When a Zn atom (bonded to 4 O at 1.96 to 2.02 Å; 2.5 Å from the defect's centre; 3.9 Å into the amorphous InGaZnO4 from the interface) at an O vacancy with added H (charge +3; 1.6 Å into the amorphous InGaZnO4 from the interface) in a stack of non-crystalline Al2O3 layer over a non-crystalline InGaZnO4 underlayer is calculated with PBEsol ΔSCF on HSE06 geometries (remark: atoms' shifts narrowly missed their lab check; one small model of the interface; includes a wider rearrangement of the stack; an unsure alignment; atoms move off their sites; the passivant doesn't stay bonded at the defect), the Zn 2p binding energy shift with respect to the same atom without the defect is 0.85 eV, the Zn 2p core-level shift in the initial-state approximation, with respect to the same atom in the absence of the defect is 0.93 eV and the Zn 2p ΔBE, final-state part (with defect minus without, same atom) is -0.08 eV.